Calculated properties

* aqueous scission of the silicon–oxygen bond in Si(OH)₃-OSi(OH)₃ (a molecular model for SiO₂) by H₃PO₄ in the presence of H₃O⁺, 3 further explicit waters, etchant at 1 mol/L, its parts already together, an alternative to the lowest path found, associative path: ωB97M-V/SMD//B3LYP-D4 (remark: this method missed its lab check) ΔG‡ at 25 °C (maximum rise in G from the reactants or any prior minimum) 68.4 kJ mol⁻¹
* 0.25 ML O(hcp)/Ru(0001) in the (2×2) phase, H2 adsorbed, 1.01 nm² cell, gas at 10 Pa: transition-state theory on r2SCAN+rVV10 (remark: not checked against measurements) log10 of the equilibrium fractional coverage by the intact molecule at 250 °C, ignoring reactions -3.5
* the gas-phase dissociative ionization e⁻ + GeBrI2 → GeBrI⁺ + I + 2 e⁻: CCSD(T)//ωB97X-D3(BJ) (remark: not checked against measurements) thermochemical reaction threshold ΔE(0 K) 10.16 eV
* adsorbed HCl on Al/Ir-terminated IrAl(110): r2SCAN+rVV10//rev-vdW-DF2 (remark: the same calculation in rev-vdW-DF2 missed its lab check) adsorption energy, with more negative values meaning stronger binding -0.28 eV